crystal	symmetry	case	measured	method	result
niobium gallium carbide MAX phase	-	-	density 7.73 g/cm³ (theoretical density from lattice parameters)	PBEsol	calculated density 7.83 g/cm^3; ΔE vs. competing phases -44 meV/atom; DOS at E_F 0.44 per eV per atom
trisodium phosphate	I-42m	-	Na3PO4 (P-421c): cohesive energy 3550.7 kJ/mol, or 4.6 eV per atom (enthalpy of atomisation at 298 K)	r2SCAN	calculated density 2.52 g/cm^3; ΔE vs. competing phases 37 meV/atom; E_coh 4.58 eV/atom
Pt3Al5Ge	P3m1	-	-	r2SCAN	calculated density 8.53 g/cm^3; ΔE vs. competing phases 47 meV/atom; E_coh 5.20 eV/atom; DOS at E_F 0.34 per eV per atom
TlYO3	Ibca	-	-	r2SCAN	calculated density 7.55 g/cm^3; ΔE vs. competing phases 39 meV/atom; E_coh 5.21 eV/atom
Al4SiC2	Fd-3m	-	-	r2SCAN	calculated density 2.73 g/cm^3; E_coh 4.97 eV/atom
YSc2N	P63/mmc	-	-	r2SCAN	calculated density 4.03 g/cm^3; ΔE vs. competing phases 115 meV/atom; E_coh 5.23 eV/atom; DOS at E_F 0.45 per eV per atom
RbZnIn2P3	Ama2	-	-	r2SCAN	calculated density 4.32 g/cm^3; ΔE vs. competing phases 26 meV/atom; E_coh 2.88 eV/atom
ScAlB4	Cmmm	-	-	r2SCAN	calculated density 3.41 g/cm^3; ΔE vs. competing phases 5 meV/atom; E_coh 5.93 eV/atom; DOS at E_F 0.14 per eV per atom
Al5SiAs4	R3m	-	-	r2SCAN	calculated density 3.34 g/cm^3; E_coh 3.81 eV/atom; DOS at E_F 0.202 per eV per atom
Li2ZnTiO4	C2/m	nonmagnetic calculation	-	r2SCAN+U	calculated density 4.33 g/cm^3
BiGaO3	Amm2	-	-	r2SCAN	calculated density 7.89 g/cm^3; E_coh 4.38 eV/atom
η-Ta2N3	-	-	-	r2SCAN	calculated density 13.49 g/cm^3; ΔE vs. competing phases 55 meV/atom; E_coh 7.29 eV/atom; DOS at E_F 0.26 per eV per atom
CdSiN2	I-42d	-	-	r2SCAN+rVV10	calculated density 5.99 g/cm^3; ΔE vs. competing phases 5 meV/atom; E_coh 4.72 eV/atom
CuMg14AlO16	Pmmm	-	-	HSE06	calculated density 3.84 g/cm^3; ΔE vs. competing phases 50 meV/atom
CaCu2Ga	Pnma	-	-	r2SCAN	calculated density 5.60 g/cm^3; ΔE vs. competing phases 34 meV/atom; E_coh 3.45 eV/atom; DOS at E_F 0.29 per eV per atom
Cs3Au7In10	P-3m1	-	-	r2SCAN	calculated density 8.09 g/cm^3; ΔE vs. competing phases 40 meV/atom; E_coh 2.80 eV/atom; DOS at E_F 0.31 per eV per atom
Hf5N4	I4/m	-	-	r2SCAN	calculated density 13.62 g/cm^3; ΔE vs. competing phases 43 meV/atom; E_coh 7.37 eV/atom; DOS at E_F 0.44 per eV per atom
ordered Ta0.5Nb2.5Ga	P-4m2	-	-	PBEsol	calculated density 9.70 g/cm^3; ΔE vs. competing phases 61 meV/atom; DOS at E_F 1.56 per eV per atom
BaSrSbI	R3m	-	-	r2SCAN	calculated density 4.54 g/cm^3; ΔE vs. competing phases 8 meV/atom; E_coh 3.53 eV/atom
ScTiN2	R-3m	-	-	r2SCAN+rVV10	calculated density 4.90 g/cm^3; ΔE vs. competing phases -2 meV/atom; E_coh 6.83 eV/atom; DOS at E_F 0.32 per eV per atom
LiAuGa2	Fm-3m	-	-	r2SCAN	calculated density 9.06 g/cm^3; ΔE vs. competing phases 99 meV/atom; E_coh 2.96 eV/atom; DOS at E_F 0.23 per eV per atom
Li5Ir4F	P63/mmc	-	-	r2SCAN+rVV10	calculated density 11.36 g/cm^3; ΔE vs. competing phases 37 meV/atom; E_coh 4.72 eV/atom; DOS at E_F 0.43 per eV per atom
Ba4Al8O15	P6322	-	-	r2SCAN	calculated density 4.07 g/cm^3; ΔE vs. competing phases 26 meV/atom; E_coh 6.16 eV/atom
HfMnFe2Co4	P4/mmm	-	-	r2SCAN	calculated density 9.57 g/cm^3; ΔE vs. competing phases 16 meV/atom; E_coh 5.00 eV/atom; DOS at E_F 0.17 per eV per atom
Mg2PdAgGeSb	P21/m	-	-	r2SCAN+rVV10	calculated density 6.55 g/cm^3; ΔE vs. competing phases 89 meV/atom; E_coh 3.35 eV/atom; DOS at E_F 0.31 per eV per atom
RbB4N4	P-6m2	-	-	r2SCAN+rVV10	calculated density 1.89 g/cm^3; ΔE vs. competing phases 45 meV/atom; E_coh 6.23 eV/atom; DOS at E_F 0.09 per eV per atom
CuO	P6222	-	CuO (C2/c): density 6.45 g/cm³ (298 K)	r2SCAN+U	calculated density 6.73 g/cm^3; ΔE vs. competing phases 80 meV/atom
La6Cu7ScO14	R-3	-	-	r2SCAN	calculated density 5.33 g/cm^3; ΔE vs. competing phases 50 meV/atom; E_coh 5.87 eV/atom
K3Ba2Bi5O15	R-3m	-	-	r2SCAN+rVV10	calculated density 7.32 g/cm^3; ΔE vs. competing phases -5 meV/atom; E_coh 4.16 eV/atom; DOS at E_F 0.06 per eV per atom
CsCuAuVTe4	Pna21	-	-	r2SCAN+rVV10	calculated density 6.29 g/cm^3; ΔE vs. competing phases 30 meV/atom; E_coh 3.46 eV/atom
BiRhSe	P213	-	density 10.47 g/cm³ (pyrite type, 298 K, ordered, X-ray density)	r2SCAN+rVV10	calculated density 10.32 g/cm^3; ΔE vs. competing phases -110 meV/atom; E_coh 4.19 eV/atom
MgAl4S7	F-43m	-	-	r2SCAN	calculated density 2.10 g/cm^3; ΔE vs. competing phases 71 meV/atom; E_coh 4.33 eV/atom